Computed values

PtZnLa2O6 (R-3), (11-20) slab, t_film = 5.7 Å; HSE06; specific surface energy 1.2 J/m^2
V2Mo2Al3 (R-3m), W substituting for Mo, 1 in 8; mBEEF; DOS within ~0.4 eV of EF 0.602 states/eV per atom
SnHgS (P21/m); PBEsol; shortest interatomic distance 2.640 Å
Ag2Te2Se (P-1); PBEsol; lattice parameter a 4.308 Å; b-axis length 7.665 Å; c-axis length 7.670 Å
Al8Mo3 (C2/m), (100) slab, t_film = 13.5 Å; LDA; DOS within ~0.2 eV of EF 0.463 states/eV per atom
SrAuP (P213), (001) surface, 9.8 Å film; PBEsol; specific surface energy 0.8 J/m^2
Hg3CdSe2S2 (Cmm2); PET-MAD-S 1.6 (machine-learned potential); polycrystalline transverse sound velocity 1.381 km/s; θD from elastic constants 153.3 K
Pd2Te, thin (001)-oriented layer, ≈12-Å-thick layer; r2SCAN; DOS within ~0.2 eV of EF 0.537 states/eV per atom
Si8C7Ge (Pmm2); PBEsol; DOS within ~0.4 eV of EF 0.076 states/eV per atom
AlHgNb4C2 (Amm2); PBEsol; cell volume per atom 15 A^3/atom
Ta2Pt9Ag (P4/mmm), neutral Pt vacancy (site 1 of 4), 24-atom cell, from the pure elements; MACE-MPA-0 (machine-learned potential); defect formation energy 1.3 eV
NiCuAl2 (Fm-3m); r2SCAN+SOC; DOS within ~0.4 eV of EF 0.221 states/eV per atom
Cd2ZnSe3 (P31m), (10-10) surface, 12.6 Å film; r2SCAN; average nearest-neighbor distance 2.502 Å; film thickness measured between the outermost atomic centers 11.11 Å; shortest interatomic distance 2.375 Å
ordered Na0.125Li0.875 (Im-3m); PET-OMat-S (machine-learned potential); cell volume per atom 22 A^3/atom
Zr3NbHf2GeSi2 (Amm2); optB88-vdW (remark: doubtful: it includes the strain energy of another functional's geometry); excess enthalpy over a mechanical mixture of P-62m Hf3Zr3GeSi2 and P-62m Nb3Zr3GeSi2 -10.02 meV per atom
FeCuCa2O3S (P4/nmm), (100) slab, t_film = 5.6 Å; HSE06 (remark: doubtful: it includes the strain energy of another functional's geometry); specific surface energy 0.8 J/m^2
PtV2Te6 (C2/m); rVV10 (remark: without LO-TO splitting); highest phonon wavenumber at q = 0 (without LO–TO splitting) 260 1/cm
RbPS3 (Immm), (110) slab, t_film = 16.1 Å; SevenNet-l3i5+D3(BJ) (machine-learned potential); specific surface energy 0.2 J/m^2
TiTaNbHfC4 (P-1); TM; theoretical electronic band gap 0.0 eV
Ga3Y10As3 (P-62m), neutral Y monovacancy (V(Y)) (3-fold site), relative to the pure elements, supercell of 32 atoms; PBEsol; defect formation energy 2.6 eV
PbAgNa2Cl6 (R3), Na-site Ca (Ca(Na)) (site 1 of 2), 1 out of 8; HSE06 (remark: doubtful: it includes the strain energy of another functional's geometry); energy of substitution -3.9 eV
antiperovskite InSc3N, In-site Li (Li(In)), 1 out of 8; MS-B86bl; DOS within ~0.4 eV of EF 0.474 states/eV per atom
LiNa2TeF (P4/mmm); M06-HF; theoretical electronic band gap 8.0 eV
GaAgLa6 (C2/m), Ag-site Zn (Zn(Ag)), 1 out of 4; HSE06; DOS within ~0.4 eV of EF 1.054 states/eV per atom